Computed values

compound & space group & case & functional & remark & result \\
\hline
Ag2CdSSnTe3(010) surface & #8 & terminated by CdSnTeS over Ag, from the bulk band edges & r2SCAN+rVV10 & - & electron affinity (EA) 5.0 eV \\
yttrium scandium nitride YSc5N6 & #12 & Vac_Sc center, 4g site at (0, 0.33, 0), under growth conditions most favorable to the defect & r2SCAN with HSE06 band edges & - & ΔE_f(q = +3) with the Fermi energy at the VBM 5.45 eV; ΔE_f(q = +2) with the Fermi energy at the VBM 6.18 eV; ΔE_f(q = +1) with the Fermi energy at the VBM 6.76 eV; ΔE_f(q = -3) with the Fermi energy at the VBM 6.78 eV \\
cubic cadmium telluride & - & N_Te center, at the defect's most favorable μ limit & r2SCAN+rVV10 with HSE06 band edges & - & ΔE_f(q = +1) with the Fermi energy at the VBM 4.28 eV; ΔE_f(q = 0) with the Fermi energy at the VBM 3.53 eV; ΔE_f(q = -1) with the Fermi energy at the VBM 3.61 eV \\
HInSe2 & #7 & - & HSE06 hybrid DFT & - & calculated monolayer energy gap 1.89 eV \\
C16H14N2O4Pb & C2/c & (010) surface, ending in 2 O over 2 H and, on the other side, ending in 2 H over 2 H and C2N2 & r2SCAN+rVV10 & - & avg. surface energy γ_s 0.22 J/m^2; isotropic part of the mean tensile surface stress 0.1 N/m \\
MoO3 (molybdenum trioxide) & #33 & O_i center & HSE06 hybrid DFT & - & (+/0) defect level above the top of the valence band 1.84 eV; (+/0) defect level below the bottom of the conduction band 1.24 eV; (0/2-) defect level above the top of the valence band 2.34 eV; (0/2-) defect level below the bottom of the conduction band 0.74 eV \\
magnesium cadmium selenide MgCdSe2 & #115 & substitutional vanadium on the Mg site & HSE06 hybrid DFT & - & (+/0) defect level above the top of the valence band 1.55 eV; (+/0) defect level below the bottom of the conduction band 0.95 eV \\
chalcopyrite AlGaN2 & - & Al_i center, at the defect's most favorable μ limit & r2SCAN with HSE06 band edges & further charges may be stable & formation energy for E_F in the middle of the band gap 5.50 eV \\
lithium bismuth oxide LiBiO2 & #129 & - & r2SCAN+rVV10 & - & formation enthalpy -1.6 eV per atom \\
strontium bismuth vanadium oxide Sr2BiV3O11 & #2 & (10-1)-oriented surface, terminated by O over O, O, SrO, SrVO, BiVO2 and V, from the bulk band edges & r2SCAN meta-GGA & - & electron affinity (EA) 3.9 eV \\
lithium tin sulfide Li2SnS3 & #15 & (13-3)-oriented surface, terminated by Li2SnS3 over Li2SnS3 & r2SCAN meta-GGA & - & calculated forbidden gap width at the crystal surface 1.81 eV \\
NbSeS & P-3m1 & - & r2SCAN+rVV10 & - & single-layer total magnetization 0.87 μB per formula unit; layer thickness between outermost atomic planes 3.22 Å; layer strain upon isolation from the bulk 0.0 %; interlayer spacing in the crystal 6.26 Å; shortest distance between atoms in adjacent layers 3.49 Å \\
La3ZnAlS7 & P63 & S vacancy, site 6c at 0.1 0.58 0.27, in the growth that favours it most & r2SCAN with HSE06 band edges & further charges may be stable & ΔE_f(q = +2) with the Fermi energy at the VBM -2.30 eV; ΔE_f(q = +1) with the Fermi energy at the VBM -0.13 eV; ΔE_f(q = 0) with the Fermi energy at the VBM 1.91 eV \\
GdInO3 (gadolinium indate) & #185 & (11-20)-oriented surface, terminated by O over 2 O, 3 In, 2 O, O and Gd6O6, from the bulk band edges & HSE06 hybrid DFT & - & ionisation energy 6.6 eV \\
Al2NiPt2ZnZr3(010) surface & #38 & terminated by Pt over Zr & r2SCAN meta-GGA & - & WF 4.4 eV \\
nickel silicide NiSi64 & #215 & (110)-oriented surface, terminated by 16 Si over 16 Si and 16 Si, from the bulk band edges & HSE06 hybrid DFT & - & electron affinity (EA) 4.5 eV \\